compound  symmetry  system  theory  calculated band gap [eV]
ordered Sn0.5Ge0.5STe0.5Se0.5  -  two-dimensional crystal, uniaxial strain of +3% in the sheet plane, transverse to the shortest primitive vector  rSCAN  0.00
ordered W0.75Mo0.25Ge0.5Si1.5  C2/m, #12  -3% biaxial strain parallel to (100), zero out-of-plane strain  DFT (PBE)  0.00
ScPb2SbO6  P4/mmm  at 8 GPa  DFT-LDA  2.14
ordered BaHf0.5Zr0.5O3  P4/mmm, #123  in the unit cell of Pb2HfZrO6  rSCAN  3.85
TiSiC2  P6_3mc, #186  +0.8% axial strain in the [0001] direction  DFT (PBE)  1.03
ZrGeSi2O8  C2, #5  -4.5% biaxial strain parallel to (100), zero out-of-plane strain  DFT (PBEsol)  4.42
Pb2GeS3  P-3m1, #164  (0001) in-plane biaxial strain of +2.4%  DFT (PBEsol)  0.00
Ag2NiSn  F-43m  -  r2SCAN meta-GGA  0.00